Calculated properties

Cu8Zn3 in C2/m, #12
functional: DFT-r2SCAN
shortest Cu–Cu distance: 2.55 angstrom
dNN(Cu–Zn): 2.55 angstrom

HfTa2Ga4 in I4/mmm, #139
functional: DFT-r2SCAN
shortest Ga–Ga distance: 2.56 angstrom
dNN(Ta–Ga): 2.73 angstrom
dNN(Hf–Ga): 2.81 angstrom